Within rev-vdW-DF2, TiCl2 adsorbed on N/Ti-terminated TiN(100) is found to have a d_min(Ti–N), adsorbate Ti to surface N of 1.88 Å, a shortest titanium-titanium bond from adsorbate to surface of 2.96 Å, a d_min(Cl–Ti), adsorbate Cl to surface Ti of 2.64 Å and a d_Ti–Cl of the adsorbed species of 2.30 Å.